Computed values

tetragonal Hg3BeS4 (I-42m) by an optimally tuned hybrid (PBE-based) → optimally tuned short-range exact-exchange fraction 24.7 %, spread of the Wannier function used for tuning 2.39 Å²
tetragonal hafnium oxide (P4_2/nmc) by an optimally tuned hybrid (PBE-based) → optimally tuned short-range exact-exchange fraction 26.3 %, spread of the Wannier function used for tuning 1.15 Å²
triclinic SrHg3B4O10 (P1) by an optimally tuned hybrid (PBE-based) → optimally tuned short-range exact-exchange fraction 28.9 %, spread of the Wannier function used for tuning 1.22 Å²
orthorhombic ZnGa2GeN4 (Pmn2_1) by an optimally tuned hybrid (PBE-based) → optimally tuned short-range exact-exchange fraction 21.9 %, spread of the Wannier function used for tuning 1.58 Å²